Co4NiPd3 [R-3m] was studied in GGA-PBEsol, where its net magnetic moment μ equals 1.11 Bohr magnetons per atom.
MgSnH6 [P312] was studied in GGA-PBEsol (remark: without LO-TO splitting), where its highest phonon wavenumber at q = 0 (without LO–TO splitting) equals 1686 cm⁻¹.
Within evGW0@r2SCAN, AgHS [Pmc21] is found to have a computed band gap of 2.23 eV.
V3CP [Cmcm] was studied in GGA-PBEsol, where its N(E) within ~0.2 eV of EF equals 0.735 states/eV per atom.
Within HSE, HfIr [P4/mmm] is found to have a V/N of 17.1 Å³ per atom.
Within LDA, Pt5Ni4Cu [P4/mmm] (remark: doubtful) is found to have a V/N of 12.5 Å³ per atom.
Ag4Pb [R-3m] was studied in MACE-MPA-0 (machine-learned potential), where its B0 equals 55 GPa.
Within SevenNet-l3i5+D3(BJ) (machine-learned potential), NaYSn2O6 [P4/mmm] is found to have a lowest q = 0 optical phonon frequency ν_opt (minus sign if imaginary) of -117.8 cm⁻¹.
Al2PAs [R3m] was studied in DSH, where its computed band gap equals 2.20 eV.
Zr6RuRh [I4/mmm] (-3.6% biaxial strain in the (001) plane) was studied in r²SCAN, where its V/N equals 19.6 Å³ per atom.
Within HSE, In2AlBAs4 [Amm2] (remark: doubtful: it includes the strain energy of another functional's geometry) is found to have an E_form of -0.15 eV per atom.
FeMn6Pd [Pmm2] was studied in GGA-PBEsol (remark: doubtful), where its maximum spin magnetic moment on a single atom equals 0.978 μ_B.
Cd2InVAs4 [I-4] (-0.75% biaxial strain in the (001) plane) was studied in PET-OMat-S (machine-learned potential), where its strain energy equals 0.557 meV per atom and its mean in-plane stress (negative in compression) equals -0.391 GPa.
Within optB88-vdW, MgCu2F12 [P-4m2] (at 2 GPa) is found to have a computed direct gap Eg,dir of 0.186 eV.
TaP [I4_1md] (-3% biaxial strain in the (100) plane) was studied in vdW-DF-cx, where its strain energy equals 30.52 meV per atom and its mean in-plane stress (negative in compression) equals -10.70 GPa.
Within r2SCAN0, InGaSSe [R3m] (+0.8% biaxial strain in the (0001) plane) is found to have a computed direct gap Eg,dir of 2.284 eV.
Within vdW-DF, LuHBrI [P-3m1] (P-3m1 order with 25% unlike pairs) is found to have a computed band gap of 3.20 eV.
WSn2S6 [C2/m] was studied in r2SCAN+rVV10, where its V/N equals 22.3 Å³ per atom.
Within HSE, CdInN [P4/nmm] is found to have a computed band gap of 0.00 eV.
MoAu7 [P-6m2] was studied in PET-OMat-S (machine-learned potential), where its E_form equals 0.20 eV per atom.
HfZr3Mo2Si4 [Amm2] (-2% biaxial strain in the (001) plane) was studied in HSE12, where its computed band gap equals 0.00 eV.
Within GGA-PBEsol, Mg3MoN4 [Pmn2_1] (+1.5% biaxial strain in the (010) plane) is found to have an electron band mass of 2.31 m_0.
Within GW (G0W0 from PBE), RbCN5O2 [Cc] is found to have a computed band gap of 6.37 eV.
Ta2VSnSe8 [P3m1] (-3% uniaxial strain along [11-20]) was studied in rev-vdW-DF2, where its V/N equals 22.5 Å³ per atom.